## bare Al(111), N atom (bonded to 2 C and Ti, and to Al of the surface; one of 2 alike) of intact adsorbed Ti(NMe2)4, coverage 0.91 per nm²
r²SCAN+rVV10 results
remark: partly dissociated, with a bond stretched by over 18%
N-C bond distance: 1.47 Å
N-Ti bond distance: 2.29 Å
r(N_ads–Al_surf): 1.97 Å
vertical distance above the highest heavy atom of the adsorbate-free surface: 2.5 Å

## InGaZnO4 (amorphous, 6.9 surface OH per nm²), N atom (in C8H19N2OW; bonded to C and W, and to Ga of the surface) of the adsorbed product of the step O-W(NtBu)2(NMe2)* + H2O → O-W(NtBu)2(OH)* + HNMe2 (earlier: W(NtBu)2(NMe2)2 binds at O-H and loses NMe2 as HNMe2), coverage 0.86 per nm²
r²SCAN+rVV10 results
remark: one small patch, and a learned potential made the glass; the surface is metastable, as it has a lower form; the product may have lower forms
N-C bond distance: 1.48 Å
N-W bond distance: 1.90 Å
r(N_ads–Ga_surf): 2.00 Å
vertical distance above the highest heavy atom of the adsorbate-free surface: 0.8 Å

## bare MgO (100) substrate, N atom (bonded to 2 C and Sn) of intact adsorbed Sn(NMe2)4, coverage 0.71 per nm²
r²SCAN+rVV10 results
N-C bond distance: 1.44 Å
N-Sn bond distance: 2.11 Å
vertical distance above the highest heavy atom of the adsorbate-free surface: 4.7 Å

## monoclinic HfO2 with a fluorinated (001) face carrying bridging fluorine at an areal density of 7.6 nm⁻², N atom (bonded to 2 C and Hf, and to Hf of the surface; one of 2 alike) of intact adsorbed Hf(NMe2)4, coverage 0.95 per nm²
r²SCAN+rVV10 results
remark: one of several forms of this termination; the surface is metastable, as it has a lower form
N-C bond distance: 1.47 Å
N-Hf bond distance: 2.31 Å
r(N_ads–Hf_surf): 2.25 Å
vertical distance above the highest heavy atom of the adsorbate-free surface: 1.2 Å

## pristine Ir(111), N atom (bonded to 2 C and Al, and to Ir of the surface; one of 2 alike) of intact adsorbed Al(NMe2)3, coverage 0.98 per nm²
r²SCAN+rVV10 results
N-C bond distance: 1.47 Å
N-Al bond distance: 1.93 Å
r(N_ads–Ir_surf): 2.17 Å
vertical distance above the highest heavy atom of the adsorbate-free surface: 2.3 Å

## amorphous SiO2 with 4.1 F per nm², N atom (bonded to 2 C and Hf, and to Si of the surface) of intact adsorbed Hf(NEtMe)4, coverage 0.69 per nm²
r²SCAN+rVV10 results
remark: one small patch, and a learned potential made the glass; the surface is metastable, as it has a lower form
N-C bond distance: 1.49 Å
N-Hf bond distance: 2.33 Å
r(N_ads–Si_surf): 1.88 Å
vertical distance above the highest heavy atom of the adsorbate-free surface: 0.6 Å

## beta-Si3N4 (0001) (clean surface), N atom (bonded to 2 C and Si, and to Si of the surface; one of 2 alike) of intact adsorbed SiH(NMe2)3, coverage 0.67 per nm²
r²SCAN+rVV10 results
remark: the surface is metastable, as it has a lower form; at best metastable, as a reacted form is lower
N-C bond distance: 1.50 Å
N-Si bond distance: 1.89 Å
r(N_ads–Si_surf): 1.93 Å
vertical distance above the highest heavy atom of the adsorbate-free surface: 1.5 Å